First-principles data

According to HSE06 hybrid DFT, AlTe (P63/mmc) has a computed VBM–CBM gap of 1.47 eV.

At the r2SCAN+rVV10 level, NiMo2S4 (P-3m1) shows a computed VBM–CBM gap of 0.00 eV.

According to DD-RSH-CAM with spin-orbit coupling, GaZn2AgO4 (Pmn21) has a computed VBM–CBM gap of 3.16 eV.

According to r2SCAN meta-GGA, Pt4Sr2SbAs2 (I-4m2) has a computed VBM–CBM gap of 0.00 eV.